First-principles data

| compound | case | theory | remark | result |
|---|---|---|---|---|
| pristine TiN(100) | surface Ti atom (bonded to 5 N, and to Cl of the adsorbate; 0.1 Å below the adsorbate-free surface's top heavy atom; one of 2 alike) beside intact adsorbed HfCp2Cl2, coverage 0.86 per nm² | RPBE ΔSCF on r²SCAN+rVV10 geometries | its lab check passed, but had no case like this; its calibration, in a metal, may not carry over | EB(Ti 2p3/2) (EF = 0, calibrated to one experimental line) 454.88 eV |
| bare anatase TiO2(101) | surface Ti atom (bonded to 5 O, and to Cl of the adsorbate; 0.7 Å below the adsorbate-free surface's top heavy atom; one of 2 alike) beside intact adsorbed AlCl3, coverage 0.86 per nm² | PBEsol ΔSCF on r²SCAN+rVV10 geometries | its lab check passed, but had no case like this; its calibration, in a metal, may not carry over; less sure for a transition metal in a compound | EB(Ti 2p3/2) (adsorbate-free surface E_vac = 0, calibrated to one experimental line) 462.92 eV |